Calculated properties

Q: What does r²SCAN+rVV10 with HSE06 band edges give for a selenium-on-cadmium antisite defect in MgCd$_3$Se$_4$ in P-43m?
A: The unpaired electrons (charge +2) is 0.00, the unpaired electrons (charge +1) is 1, the unpaired electrons (charge 0) is 0.00, the unpaired electrons (charge -1) is 1 and the unpaired electrons (charge -2) is 0.00.